Simulation summary

[DFT-r2SCAN] GaAs (F-43m), Au on Ga's site at the As core of the Lomer edge dislocation, Burgers vector 1/2⟨110⟩, line along ⟨110⟩, glide plane (001), core structure: 5/7 ring, one defect per 16.0 Å of line (remark: the crystal between the cell's cores is strongly sheared): Au nearest-neighbour distance at the dislocation core (q = -2) = 2.56 Å, q_Löwdin(Au) at the dislocation core, defect charge q = -2 = 0.58 e, distance from the dislocation core center to the most stable site, q = -2 = 3.1 Å, percentage excess in Voronoi volume, in the pristine core, at its preferred site in charge state -2 = 18.9 %